formula & symmetry & case & method & remark & DOS within ~0.4 eV of E$_{F}$ [states/eV per atom] \\
\hline
PdS2 & Pbca & Cu substituting for Pd, 1 in 8 & PBE+D3(BJ) & - & 0.343 \\
CsCl-type CaTl & - & neutral H interstitial (H$_{\mathrm{i}}$), 32-atom cell & r²SCAN & - & 0.440 \\
D022 HfAl3 & I4/mmm & Pb substituting for Al (site 1 of 2), 1 in 27 & r²SCAN & - & 0.284 \\
AgS$_{3}$Ta & Cmcm, no. 63 & Ta-site Re (Re$_{\mathrm{Ta}}$), 1 in 6 & GGA-PBE & - & 0.151 \\
NNb & Fm$\bar{3}$m, no. 225 & - & GGA-PBEsol & - & 0.458 \\
PbSiGe2 & P-4m2 & Ga substituting for Pb, 25% Ga & AM05 & - & 0.206 \\
NbWSe4 & P-6m2 & neutral W vacancy, 24-atom cell & rVV10 & - & 0.749 \\
A15 IrMo$_{3}$ & - & Ir-site Pt (Pt$_{\mathrm{Ir}}$), 12.5% Pt & DFT-LDA & - & 1.097 \\
CHfNTi & P4mm, no. 99 & Hf-site Zr (Zr$_{\mathrm{Hf}}$) (next to 4 C and 2 N), 25% Zr & r2SCAN+rVV10 & - & 0.253 \\
Mn5Si3-type Si$_{3}$Ti$_{5}$ & - & neutral Si-site vacancy (V$_{\mathrm{Si}}$), 32-atom cell & r²SCAN & - & 0.757 \\
CMoNTi & P3m1, no. 156 & - & GGA-PBEsol & - & 0.491 \\
Cd$_{2}$SSe & R$\bar{3}$m, no. 166 & - & PW91 & doubtful & 0.123 \\
Ga$_{2}$LiPd & Fm$\bar{3}$m, no. 225 & - & GGA-PBEsol & - & 0.235 \\
AlSi$_{2}$Y$_{2}$ & C2/m, no. 12 & - & r2SCAN+SOC & - & 0.396 \\
NaHg & Cmcm & Cd substituting for Na (14-fold site), 25% Cd & GGA-PBE & - & 0.408 \\
In$_{4}$SSe$_{3}$ & Pm$\bar{3}$m, no. 221 & - & DFT-LDA & - & 0.445 \\
IrCoCu2Al4 & Cmm2 & neutral Ir-on-Cu antisite, 32-atom cell & DFT-LDA & doubtful & 0.209 \\
B2 MgSc & Pm$\bar{3}$m, no. 221 & neutral Sc-on-Mg antisite defect (Sc$_{\mathrm{Mg}}$), 32-atom cell & r2SCAN+D3(BJ)-ATM & - & 1.097 \\
PtPdGe2 & Pmn21 & (100) surface, 5.5 Å film & GGA-PBE & - & 0.475 \\
AsCuPtS$_{2}$ & Cmc2$_{1}$, no. 36 & neutral S-site vacancy (V$_{\mathrm{S}}$) (next to 2 Cu and 2 Pt), 30-atom cell & GGA-PBEsol & doubtful: the average over energy may be far from the value at the Fermi level itself, and can even change the other way & 0.232 \\
C$_{3}$MoSi$_{2}$ & P3m1, no. 156 & Si-site Sb (Sb$_{\mathrm{Si}}$) (site 1 of 2), 12.5% Sb & WC & - & 0.375 \\
AsNb$_{3}$P$_{2}$ & Cm, no. 8 & As-site C (C$_{\mathrm{As}}$) (site 1 of 2), 25% C & GGA-PBE & - & 0.316 \\
Re$_{3}$W$_{4}$ & I4mm, no. 107 & - & DFT-LDA & - & 0.771 \\
N$_{3}$NbTaV & P3m1, no. 156 & Ta-site Sb (Sb$_{\mathrm{Ta}}$), 1 in 4 & r²SCAN & - & 0.083 \\